Task: estimate the HSE06-D3(BJ)//r2SCAN+rVV10 result for the reaction O-WF5* + BH3 → O-WHF4* + BH2F (ligand swap with a co-reactant; following O-H* + WF6 → O-WF5* + HF; the grafted W is bonded to one O of the surface) on hydroxylated α-cristobalite SiO₂(101) with 4.9 single silanols per nm² (1.63 nm² supercell) (remark: not checked against measurements; a higher saddle may lie on the way; a lower path may exist).
Answer: activation barrier (from the adsorbed state) 0.92 eV, transition-state energy (relative to the separated reactants) -0.04 eV, reverse barrier (from an intermediate) 0.47 eV and overall barrier (largest rise from any state to a later one, desorption included) 1.05 eV

Q: What does r2SCAN+rVV10 give for the etch step (*Si)2(*SiF)GeF → the surface without it + GeF2(g) (GeF2 leaving, with its neighbour's F; Ge in place of the reacting Si atom) on Si(100)-(2×1), with one F on each dimer atom (1.18 nm² cell) (remark: this method missed its lab check on barriers; for the first to leave a perfect terrace; the products lie above the transition state; the saddle covers only part of the step)?
A: The activation barrier is 2.08 eV.

Task: estimate the HSE06-D3(BJ)//r2SCAN+rVV10 result for the etch step Br2(g) → Br (on a further Ge) + Br (on the site's own Ge), with the surface's Ge-Ge and Ge-Ge (the named bond) parted (the first reaction of Br2 near the Ge-Ge back bond of (*Ge)2GeBr2; once the site has reacted with 1 HBr) on (111) surface of germanium with one H atop every top-layer Ge atom (1.25 nm² supercell) (remark: r2SCAN+rVV10 missed its lab check on barriers; a lower path may exist; another bond may react more easily).
Answer: activation barrier (from the adsorbed state) 0.91 eV, transition-state energy (relative to the separated reactants) 0.40 eV and reverse barrier 0.45 eV

Task: estimate the HSE06-D3(BJ)//r2SCAN+rVV10 result for the etch step (*N)2(*NH)Si(SH) + HCl(g) → (*N)2(*NH)SiCl + H2S(g) (HCl replacing SH) on β-Si₃N₄(0001) (NH₂: 6.0 nm⁻², NH: 6.0 nm⁻²) (cell area 1.50 nm²) (remark: r2SCAN+rVV10 missed its lab check on barriers; a higher saddle may lie on the way; a lower path may exist; a proton is already shared or passed in the adsorbed state; the saddle may be that of another motion).
Answer: activation barrier (from the adsorbed state) 2.35 eV

Q: What does HSE06-D3(BJ)//r2SCAN+rVV10 give for the reaction H2S(g) → SH* + H* (dissociative adsorption; SH goes to the Ga atom and H to the As atom) at two top atoms that face each other across a trough (bare Ga and bare As) on clean (110) surface of GaAs (1.35 nm² supercell) (remark: r2SCAN+rVV10 missed its lab check on barriers)?
A: The activation barrier (from the adsorbed state) is 0.36 eV, the transition-state energy (relative to the separated reactants) is -0.60 eV and the reverse barrier is 0.17 eV.

Q: What does r2SCAN+rVV10 give for the reaction O-H* + WF6 → O-WF5* + HF (first ligand exchange) on α-Al₂O₃(0001), chlorinated, with terminal Cl and bridging OH coverages of 5.1 and 5.1 nm⁻² (cell area 1.37 nm²) (remark: this method missed its lab check on barriers; a higher saddle may lie on the way; a lower path may exist; other bonds change too)?
A: The activation barrier (from an intermediate) is 3.07 eV, the transition-state energy (relative to the separated reactants) is 2.43 eV, the reverse barrier (from an intermediate) is 2.50 eV and the overall barrier (largest rise from any state to a later one, desorption included) is 3.07 eV.

Task: estimate the rev-vdW-DF2//r2SCAN+rVV10 result for the reaction H* + H* → H2(g) (recombinative desorption) at two top atoms that face each other across a trough (Ge-H and Ge-H) on Si(110)-H surface (1.25 nm² supercell) (remark: r2SCAN+rVV10 missed its lab check on barriers).
Answer: activation barrier 1.69 eV and reverse barrier (from the adsorbed products) 0.12 eV

Q: What does PBE0-D3(BJ) on r2SCAN+rVV10 geometries give for the reaction Ta-N + NH3 → Ta-NH2 + H-N of one molecule with one Ta-N bond in amorphous-phase Ta₃N₅ (one typical site: 2.06 Å bond, attacked Ta with 5 N neighbors, leaving N with 4 Ta neighbors, angles to the bond 100°, 112° and 134°) (remark: barely checked against measurements; a learned potential made the glass; other bonds change too; probably about 0.2 eV too low, to judge by coupled cluster on molecules; the search is unsure in glasses with a metal; includes the molecule's move from another atom, where it may react more easily; the attacked bond doesn't fully break)?
A: The activation barrier (from the molecule's lowest state beside the bond) is 1.57 eV.